Computed values

compound & space group & system & theory & (3+/2+) triple donor level above the valence band [eV] & (3+/2+) triple donor level below the conduction band [eV] & (2+/+) double donor level above the valence band [eV] & (2+/+) double donor level below the conduction band [eV] & (+/0) donor level above the valence band [eV] & donor ionization energy (+/0) [eV] \\
\hline
Al11O15N & P1 & C on N's site & HSE & 0.22 & 5.73 & 1.30 & 4.65 & 1.67 & 4.29 \\